First-principles data

Calculations on Ba$_{4}$Ga$_{2}$O$_{7}$ in P2$_{1}$/c with r²SCAN yield a √⟨u²⟩ per Cartesian component for Ba at 298 K of 0.113 Å, a √⟨u²⟩ per Cartesian component for Ga at 298 K of 0.083 Å and a √⟨u²⟩ per Cartesian component for O at 298 K of 0.127 Å.
Calculations on C4H12Cu3Mo2N2O10 in P-1 with r²SCAN+U+rVV10 and HSE06 yield a static dielectric constant κ of 6.
Calculations on VW$_{2}$Se$_{2}$S$_{4}$ in P3m1 with r²SCAN+rVV10 yield an enthalpy of formation of -0.9 eV atom⁻¹.
With r²SCAN, we obtain for calcium peroxide in Immm (T = 300 K) a 50% thermal conductivity accumulation frequency at 100 nm grain size of 159 cm^-1 and a 90% thermal conductivity accumulation frequency at 100 nm grain size of 282 cm^-1.